Simulation summary

* OH-terminated m-HfO₂(-111) (terminal OH: 2.3 nm⁻², bridging OH: 2.3 nm⁻²), surface Hf atom (bonded to 6 O, and to Cl of the adsorbate; 1.9 Å below the adsorbate-free surface's top heavy atom; one of 2 alike) beside intact adsorbed MoOCl4, at a coverage of 0.76/nm²: HSE06 ΔSCF on r2SCAN+rVV10 geometries (remark: its lab check passed, but had no case like this; partly dissociated, with a bond stretched by over 18%; its calibration, in a metal, may not carry over; a bond of the surface opens; less sure for a transition metal in a compound) Hf 4f7/2 binding energy (referenced to the vacuum level of the adsorbate-free surface, calibrated to one measured line) 21.25 eV
* pristine RuAl (110) facet, Hf atom (in C11H22HfN3; bonded to 3 N and C, and to Ru and Al of the surface) of reacted HfCp(NMe2)3 (split into C11H22HfN3 (on Al and Ru) and H (on Ru)), at a coverage of 1.00/nm²: r2SCAN ΔSCF on r2SCAN+rVV10 geometries (remark: its lab check passed, but had no case like this; its calibration, in a metal, may not carry over; other products may be lower; less sure for a transition metal in a compound) Hf 4f7/2 BE (vs. E_F, one-point calibration to experiment) 15.22 eV
* dried amorphous SiO2, with strained, exposed Si and 1.4 free OH per nm², Hf atom (in Br3Hf; bonded to 3 Br, and to 2 O of the surface) of reacted HfBr4 (split into Br3Hf (on O and Si) and Br (on Si)), coverage 0.69 per nm²: r2SCAN ΔSCF on r2SCAN+rVV10 geometries (remark: its lab check passed, but had no case like this; one small patch, and a learned potential made the glass; the surface is metastable, as it has a lower form; its calibration, in a metal, may not carry over; other products may be lower; less sure for a transition metal in a compound) Hf 4f7/2 binding energy (referenced to the vacuum level of the adsorbate-free surface, calibrated to one measured line) 22.79 eV